Computed values

Compound  Symmetry  Theory  Result
orthorhombic TaNi₂B₄  Immm, #71  r2SCAN  mean Bader charge (Ta) 1.65 e; mean Bader charge (Ni) 0.25 e; mean Bader charge (B) -0.54 e
tetragonal La₂Ru₃RhSi₄  P4̄m2, #115  r2SCAN  mean Bader charge (La) 1.60 e; mean Bader charge (Ru) -1.00 e; mean Bader charge (Rh) -1.04 e; mean Bader charge (Si) 0.21 e
triclinic C₃₂H₂₆O₂  P1̄, #2  r2SCAN+rVV10  mean Bader charge (C) 0.03 e; mean Bader charge (H) 0.05 e; mean Bader charge (O) -1.16 e
orthorhombic SrCu₂Ga  Pmmn, #59  r2SCAN  mean Bader charge (Sr) 1.35 e; mean Bader charge (Cu) -0.47 e; mean Bader charge (Ga) -0.41 e
orthorhombic Rb₂CrI₂Cl₂  Cmce, #64  r2SCAN+U+rVV10  mean Bader charge (Rb) 0.84 e; mean Bader charge (Cr) 1.28 e; mean Bader charge (I) -0.70 e; mean Bader charge (Cl) -0.78 e
monoclinic YAsO₃  P2₁/m, #11  r2SCAN  mean Bader charge (Y) 2.29 e; mean Bader charge (As) 1.72 e; mean Bader charge (O) -1.34 e
monoclinic Ti₈C₄N₃  C2/m, #12  r2SCAN  mean Bader charge (Ti) 1.65 e; mean Bader charge (C) -1.95 e; mean Bader charge (N) -1.81 e
darapskite (Na₃(NO₃)(SO₄)·H₂O)  -  r2SCAN+rVV10  mean Bader charge (Na) 0.90 e; mean Bader charge (N) 0.91 e; mean Bader charge (H) 0.63 e; mean Bader charge (S) 4.08 e; mean Bader charge (O) -1.12 e